DFT results

We ran MACE-MPA-0 (machine-learned potential) on GaB2P3 in Imm2 and found that its minimum optical phonon frequency ω_min at the Γ point (imaginary modes negative) is 123.8 cm⁻¹.

We ran GGA-PBEsol on Ga2Al2P3Sb in No. 5 (1.5 GPa) and found that its minimum optical phonon frequency ω_min at the Γ point (imaginary modes negative) is 84.44 cm⁻¹.

When Ga4AlN5 in No. 160 is calculated with PET-MAD-S 1.6+D3(BJ) (machine-learned potential), the minimum optical phonon frequency ω_min at the Γ point (imaginary modes negative) is 91.97 cm⁻¹, the mean phonon thermal conductivity κph at a temperature of 300 K is 134.2 W/(m K), the phonon thermal conductivity perpendicular to the c-axis at 300 K is 156.1 W/(m K) and the lattice thermal conductivity (κxx + κyy + κzz)/3 at 300 K with one isotope per element is 155.4 W/(m K).

We ran r2SCAN meta-GGA on Cs2AgAuTiS4 in No. 21 (1.5 GPa) and found that its minimum optical phonon frequency ω_min at the Γ point (imaginary modes negative) is 29.26 cm⁻¹, its average high-frequency dielectric constant is 5.155 and its directionally averaged long-wavelength refractive index is 2.271.

When TiNbZn2 in No. 123 (+1% axial strain in the [100] direction) is calculated with PET-MAD-S 1.6 (machine-learned potential), the minimum optical phonon frequency ω_min at the Γ point (imaginary modes negative) is 156.6 cm⁻¹.

When Nb4Ti3Mo2 in P-3m1 is calculated with MACE-MPA-0 (machine-learned potential), the minimum optical phonon frequency ω_min at the Γ point (imaginary modes negative) is 89.06 cm⁻¹.

We ran PET-OMat-S (machine-learned potential) on Cr2Ir in Fd-3m and found that its minimum optical phonon frequency ω_min at the Γ point (imaginary modes negative) is 131.9 cm⁻¹.

We ran DFT-LDA on aluminum nitride in No. 216 (-3% axial strain in the [110] direction) and found that its minimum optical phonon frequency ω_min at the Γ point (imaginary modes negative) is 668.5 cm⁻¹, its average high-frequency dielectric constant is 4.529 and its directionally averaged long-wavelength refractive index is 2.128. Experimentally, unstrained AlN (P63mc) has a refractive index of 2.15 (infrared). Experimentally, unstrained AlN (zinc blende, F-43m) has an electronic permittivity of 4.2.